Calculated properties

With DFT-r2SCAN, we obtain for AlPd6Sc2 [R-3m, no. 166] a volume of 17 Å³/atom.
Calculations on Hg2Na2PoO6 [C2/m, no. 12] with DFT-r2SCAN yield a volume of 16 Å³/atom.
Calculations on TaK2RbTe4 [I-42m, no. 121] with r²SCAN+rVV10 yield a volume of 39 Å³/atom.
Calculations on Sr2H2IBr [P4mm, no. 99] with r²SCAN+rVV10 yield a volume of 24 Å³/atom.